First-principles data

- Cu6FeGeSe8 (space group F-43m, no. 216): r2SCAN DOS(E_F) 0.65 per eV per atom
- RbVBr3 (space group P-3c1, no. 165): r2SCAN+U+rVV10 separation of the two highest valence bands in the VBM spin channel 0.00 eV
- RbK2CdH5 (space group I4/mcm, no. 140): r2SCAN shifted to the HSE06 gap static index of refraction (electronic only) 1.70, clamped-ion dielectric permittivity ε(∞) 2.89, real refractive index (589 nm) 1.74, long-wavelength birefringence 0.025, Δn(589 nm) 0.028, ν_d 22
- YSc5N6 (space group C2/m, no. 12): r2SCAN shifted to the HSE06 gap real part of the refractive index for E ∥ b at 589 nm 3.52, refractive index at 589 nm for light polarized at 46° to a 3.55, n at 589 nm along the indicatrix axis 26° from the crystallographic c axis 3.61
- CrFe4Rh (space group F-43m, no. 216): r2SCAN magnetic moment 1.28 μ_B/atom
- Sc5Ag4Ga (space group P4/mmm, no. 123): r2SCAN DOS(E_F) 0.68 per eV per atom
- MnH2CPO6 (space group C2/m, no. 12): r2SCAN+U magnetic moment 0.00 μ_B/atom
- K3PuSb2Te6 (space group C2/m, no. 12): r2SCAN+rVV10 mean Bader charge on potassium atoms 0.79 e, mean Bader charge on plutonium atoms 1.61 e, mean Bader charge on antimony atoms 0.75 e, mean Bader charge on tellurium atoms -0.91 e